Simulation summary

Ag2SO3 (P21/c), (001) surface, 4.7 Å film | HSE12 | calculated direct band gap: 4.661 eV [lab value: bulk Ag2SO3 (P21/c): optical gap 3.31 eV (powder, UV-vis diffuse reflectance)]
Mg2Zn2Te3Se (Pm, No. 6) | GGA-PBEsol | mean atomic volume: 28.9 Å³ per atom
Mg6S5Se (R3, No. 146) | MACE-MPA-0 (machine-learned potential) | Voigt–Reuss–Hill shear modulus: 17.65 GPa | Young's modulus (Voigt–Reuss–Hill average): 47.55 GPa | elastic constant C11: 77.39 GPa | elastic constant C12: 45.20 GPa | elastic constant C13: 37.74 GPa | elastic constant C33: 72.00 GPa
GaAl2As3 (Cmc21), (010) surface, 10.4 Å film | HSEsol | calculated direct band gap: 2.036 eV
Zr3CN2 (P-6m2, No. 187) | GGA-PBEsol | near-Fermi-level density of states (DOS, window half-width ≈ 0.4 eV): 0.259 states/eV per atom
Ru2B3 (P6_3/mmc, No. 194) | HSE06 hybrid DFT | near-Fermi-level density of states (DOS, window half-width ≈ 0.4 eV): 0.145 states/eV per atom
(100)-oriented Cu5Ge surface (C2/m, No. 12), 11.4 Å film | HSE12s | near-Fermi-level density of states (DOS, window half-width ≈ 0.2 eV): 0.214 states/eV per atom
(10-10)-oriented Sc2Au3In surface (P-3m1, No. 164), 4.1 Å film | HSE06 hybrid DFT (remark: doubtful: it includes the strain energy of another functional's geometry) | surface energy σ: 1.19 J m-2
In7N2P3As2 (Cm, No. 8), Sn(As) defect (site 1 of 2), 25% Sn | DFT-LDA (remark: doubtful) | total magnetic moment per cell: 0.243 μB | largest local spin magnetic moment μ_spin: 0.044 μB
Sc2Ni6Si (P-3m1, No. 164) | HSE06 hybrid DFT (remark: doubtful: it includes the strain energy of another functional's geometry) | formation enthalpy: -0.51 eV per atom
AlZrTaO6 (P42nm), neutral O vacancy (site 3 of 3), 36-atom cell | HSE06 hybrid DFT (remark: doubtful: this method may have relaxed the cell to another structure than the given one) | calculated width of the largest electronic gap close to E_F: 2.233 eV | calculated energy of the lowest unoccupied state relative to the highest occupied state: 1.876 eV
Ga4Al3N7 (Cm, No. 8), Zn(Ga) defect (site 4 of 4), 1 in 8 | r2SCAN meta-GGA | substitutional energy: 2.71 eV
La2Sc2Bi2P (I4/mmm, No. 139), neutral v(La) defect, 35-atom cell | DFT-LDA | near-Fermi-level density of states (DOS, window half-width ≈ 0.4 eV): 0.771 states/eV per atom
MgBe2Zn2S5 (R3m, No. 160), Ga(Zn) defect (site 2 of 2), 1 in 6 | PET-OMat-S (machine-learned potential) | substitutional energy: 1.23 eV
(110)-oriented ZrPtZnIn surface (F-43m, No. 216), 9.3 Å film | r2SCAN+SOC (remark: doubtful) | near-Fermi-level density of states (DOS, window half-width ≈ 0.2 eV): 0.280 states/eV per atom
FeCo5Ni12 (Cmmm, No. 65), neutral v(Co) defect (site 3 of 3), 36-atom cell | GGA-PBEsol | mean outward relaxation of the nearest neighbours around the defect: -0.025 Å | largest displacement of a host atom: 0.077 Å